First-principles data

Compound	Space group	System	Method	Electronic DOS in a window of about ±0.4 eV centered on the Fermi energy [states/eV per atom]
Mg$_{2}$HfZrRh$_{4}$	P4/mmm	neutral Rh-site vacancy (V$_\text{Rh}$), 32 atoms/cell	r²SCAN+SOC	0.377
Ba$_{2}$Mg$_{3}$Al	R$\bar{3}$m	neutral antisite Mg on the Ba sublattice (Mg$_\text{Ba}$), 24 atoms/cell	LAK	0.680
K2Mo3As3	P-6m2	neutral H interstitial, 32-atom cell	PBEsol	0.461
TaAl$_{2}$	Pnma	Ti replacing Ta (Ti$_\text{Ta}$), 1 in every 8 substituted	r²SCAN+rVV10	0.367